{"formula": "Mo(N(CH3)2)4 adsorbed on Mo(321) precovered with 5.4 CH3 per nm²", "case": "1.67 nm² cell", "xc": "r²SCAN+rVV10//rev-vdW-DF2", "remark": "the same calculation in rev-vdW-DF2 missed its lab check on clean surfaces; the layer rearranges into a higher form than its reference, and a lower one may exist; an adsorbed state may be short-lived; the search may have missed a lower arrangement of the layer", "change in adsorption energy from the clean surface (positive if weaker) [eV]": 2.24}
{"formula": "CH3 adsorbate on Ru(10-15) predosed with 0.6 p-cymene per square nanometre", "case": "1.69 nm² cell, cymene: p-cymene", "xc": "rev-vdW-DF2", "remark": "this method missed its lab check on clean surfaces; the search may have missed a lower arrangement of the layer; the clean surface's cell may differ in width", "change in adsorption energy from the clean surface (positive if weaker) [eV]": 0.02}
{"formula": "adsorbed Ni(CH2CHCH2)2 on the Ni-terminated δ-phase Ni2Si(100) slab (lattice parameters b < a < c) with a preadsorbed H coverage of 7.6 nm⁻²", "case": "simulation cell of 1.05 nm² in the surface plane", "xc": "RPBE//rev-vdW-DF2", "remark": "the same calculation in rev-vdW-DF2 missed its lab check on clean surfaces; it binds differently on the clean surface", "change in adsorption energy from the clean surface (positive if weaker) [eV]": 0.66}
{"formula": "SiCl4 adsorbed on Si-terminated tetragonal MoSi2(112) precovered with 19.4 Mo per nm²", "case": "1.24 nm² cell", "xc": "r²SCAN+rVV10//rev-vdW-DF2", "remark": "the same calculation in rev-vdW-DF2 missed its lab check on clean surfaces; an adsorbed state may be short-lived; it may split as it lands; it binds differently on the clean surface", "change in adsorption energy from the clean surface (positive if weaker) [eV]": -0.72}
{"formula": "Co(CO)(NO) on Al/Co-terminated CoAl(110) with 11.0 preadsorbed O atoms/nm²", "case": "simulation cell of 0.91 nm² in the surface plane", "xc": "r²SCAN+rVV10//rev-vdW-DF2", "remark": "the same calculation in rev-vdW-DF2 missed its lab check on clean surfaces; the surface itself rearranges; the energy of spin polarization is rev-vdW-DF2's; a ligand is bound by another atom than usual; the slab's lower magnetic state isn't used", "change in adsorption energy from the clean surface (positive if weaker) [eV]": 0.96}
{"formula": "Al(C2H5)3 adsorbed on the mixed aluminum/scandium-terminated (111) face of Al3Sc already covered with 3.4 N(CH3)2 species per square nanometer", "case": "simulation cell of 1.16 nm² in the surface plane", "xc": "r²SCAN+rVV10//rev-vdW-DF2", "remark": "the same calculation in rev-vdW-DF2 missed its lab check on clean surfaces; it binds differently on the clean surface", "change in adsorption energy from the clean surface (positive if weaker) [eV]": 0.86}
{"formula": "(CH3)2NNH2(ads) on Ir(111) precovered with cyclopentadienyl (Cp) groups at 1.9 per nm²", "case": "simulation cell of 1.61 nm² in the surface plane", "xc": "RPBE//rev-vdW-DF2", "remark": "the same calculation in rev-vdW-DF2 missed its lab check on clean surfaces; the layer has a lower arrangement that the search missed; the clean surface's cell may differ in width", "change in adsorption energy from the clean surface (positive if weaker) [eV]": 0.53}
{"formula": "AlI3 adsorbed on the mixed aluminum/iridium-terminated (110) face of IrAl already covered with 2.9 CH2CHCH2 species per square nanometer", "case": "simulation cell of 1.02 nm² in the surface plane", "xc": "optB88-vdW//rev-vdW-DF2", "remark": "the same calculation in rev-vdW-DF2 missed its lab check on clean surfaces; it may split as it lands", "change in adsorption energy from the clean surface (positive if weaker) [eV]": 0.63}
{"formula": "atomic Al adsorbed on Rh(211) precovered with 5.6 Al per nm²", "case": "1.78 nm² cell", "xc": "RPBE//rev-vdW-DF2", "remark": "the same calculation in rev-vdW-DF2 missed its lab check on clean surfaces; the clean surface's cell may differ in width", "change in adsorption energy from the clean surface (positive if weaker) [eV]": 0.63}
{"formula": "SiH3(ads) on Si-terminated t-WSi2(112) (O precoverage = 14.5 nm⁻²)", "case": "simulation cell of 1.24 nm² in the surface plane", "xc": "r²SCAN+rVV10//rev-vdW-DF2", "remark": "the same calculation in rev-vdW-DF2 missed its lab check on clean surfaces; the surface itself rearranges; an adsorbed state may be short-lived; the layer has a lower arrangement that the search missed; may include a further rebuilding of the surface", "change in adsorption energy from the clean surface (positive if weaker) [eV]": 0.88}
{"formula": "SiH3SiHSiH3 adsorbed on Si-terminated MnP-type RhSi(011) (axes b < a < c) precovered with 4.4 PF3 per nm²", "case": "simulation cell of 1.58 nm² in the surface plane", "xc": "r²SCAN+rVV10//rev-vdW-DF2", "remark": "the same calculation in rev-vdW-DF2 missed its lab check on clean surfaces; an adsorbed state may be short-lived; an adsorbate has partly split", "change in adsorption energy from the clean surface (positive if weaker) [eV]": 2.05}
{"formula": "Ni(tmeda)Cl2 adsorbed on Ni/Si-terminated NiSi(111) precovered with 5.2 CH3 per nm²", "case": "1.54 nm² cell, tmeda: tetramethylethylenediamine", "xc": "optB88-vdW//rev-vdW-DF2", "remark": "the same calculation in rev-vdW-DF2 missed its lab check on clean surfaces; it may split as it lands; it binds differently on the clean surface", "change in adsorption energy from the clean surface (positive if weaker) [eV]": 1.53}
{"formula": "CH3 on RuAl(100), Al termination, precovered with 3.1 (Cp) per nm²", "case": "simulation cell of 1.61 nm² in the surface plane", "xc": "optB88-vdW//rev-vdW-DF2", "remark": "the same calculation in rev-vdW-DF2 missed its lab check on clean surfaces; the clean surface's cell may differ in width", "change in adsorption energy from the clean surface (positive if weaker) [eV]": 0.37}
{"formula": "SiH on the Si-terminated (110) surface of Mo3Si precovered with 5.9 O/nm²", "case": "simulation cell of 1.35 nm² in the surface plane", "xc": "rev-vdW-DF2", "remark": "this method missed its lab check on clean surfaces; an adsorbed state may be short-lived", "change in adsorption energy from the clean surface (positive if weaker) [eV]": 0.16}
{"formula": "SiHCl2 adsorbed on Si-terminated C54-TiSi2(111) precovered with 1.7 C6H6 per nm²", "case": "1.82 nm² cell", "xc": "RPBE//rev-vdW-DF2", "remark": "the same calculation in rev-vdW-DF2 missed its lab check on clean surfaces; the clean surface's cell may differ in width", "change in adsorption energy from the clean surface (positive if weaker) [eV]": -0.14}
{"formula": "SiCl4 on the Si-terminated (111) surface of NiSi2 precovered with 15.6 Ni/nm²", "case": "simulation cell of 1.15 nm² in the surface plane", "xc": "RPBE//rev-vdW-DF2", "remark": "the same calculation in rev-vdW-DF2 missed its lab check on clean surfaces; it binds differently on the clean surface", "change in adsorption energy from the clean surface (positive if weaker) [eV]": 0.08}
{"formula": "TiI4 adsorbed on Al-terminated γ-TiAl(110) precovered with 17.5 Al per nm²", "case": "simulation cell of 1.37 nm² in the surface plane", "xc": "rev-vdW-DF2", "remark": "this method missed its lab check on clean surfaces; an adsorbed state may be short-lived; it may split as it lands; it binds differently on the clean surface", "change in adsorption energy from the clean surface (positive if weaker) [eV]": -1.08}
{"formula": "AlCl3 adsorbed on Al-terminated θ-CuAl2(001) precovered with 2.2 acac per nm²", "case": "1.83 nm² cell, acac: acetylacetonate", "xc": "r²SCAN+rVV10//rev-vdW-DF2", "remark": "the same calculation in rev-vdW-DF2 missed its lab check on clean surfaces; the surface itself rearranges; the layer rearranges into a lower form than its reference; the clean surface's cell may differ in width", "change in adsorption energy from the clean surface (positive if weaker) [eV]": 0.05}
{"formula": "SiH2Cl2 on the Si-terminated (10-12) surface of TaSi2 precovered with 7.9 Br/nm²", "case": "simulation cell of 1.53 nm² in the surface plane", "xc": "optB88-vdW//rev-vdW-DF2", "remark": "the same calculation in rev-vdW-DF2 missed its lab check on clean surfaces; the surface itself rearranges; an adsorbed state may be short-lived; it may split as it lands; the layer has a lower arrangement that the search missed; may include a further rebuilding of the surface; it binds differently on the clean surface", "change in adsorption energy from the clean surface (positive if weaker) [eV]": 0.30}
{"formula": "Ni(iPr-amd)2 adsorbed on Al/Ni-terminated NiAl(110) precovered with 12.2 Al per nm²", "case": "1.64 nm² cell, iPr-amd: N,N'-diisopropylacetamidinate", "xc": "optB88-vdW//rev-vdW-DF2", "remark": "the same calculation in rev-vdW-DF2 missed its lab check on clean surfaces; the surface itself rearranges; it binds differently on the clean surface", "change in adsorption energy from the clean surface (positive if weaker) [eV]": -1.50}
{"formula": "SiH3Cl on the Si-terminated (10-12) surface of NbSi2 precovered with 16.3 F/nm²", "case": "simulation cell of 1.53 nm² in the surface plane", "xc": "rev-vdW-DF2", "remark": "this method missed its lab check on clean surfaces; the surface itself rearranges; an adsorbed state may be short-lived; it may split as it lands; the layer has a lower arrangement that the search missed; may include a further rebuilding of the surface; it binds differently on the clean surface", "change in adsorption energy from the clean surface (positive if weaker) [eV]": 0.73}
{"formula": "SiH3 at the Si-terminated (111) surface of CoSi2 precovered by 1.3 iPr-amd per nm²", "case": "1.49 nm² cell, iPr-amd: N,N'-diisopropylacetamidinate", "xc": "optB88-vdW//rev-vdW-DF2", "remark": "the same calculation in rev-vdW-DF2 missed its lab check on clean surfaces; the clean surface's cell may differ in width", "change in adsorption energy from the clean surface (positive if weaker) [eV]": 0.18}
{"formula": "SiH2I2 adsorbed on Si-terminated IrSi(011) (axes b < a < c) precovered with 4.4 PF3 per nm²", "case": "simulation cell of 1.57 nm² in the surface plane", "xc": "r²SCAN+rVV10//rev-vdW-DF2", "remark": "the same calculation in rev-vdW-DF2 missed its lab check on clean surfaces; an adsorbed state may be short-lived; it may split as it lands; it binds differently on the clean surface", "change in adsorption energy from the clean surface (positive if weaker) [eV]": 0.43}
{"formula": "SiH2Cl on Co/Si-terminated CoSi(100) with preadsorbed acac (2.6 nm⁻²)", "case": "1.56 nm² cell, acac: acetylacetonate", "xc": "rev-vdW-DF2", "remark": "this method missed its lab check on clean surfaces; the clean surface's cell may differ in width", "change in adsorption energy from the clean surface (positive if weaker) [eV]": 0.75}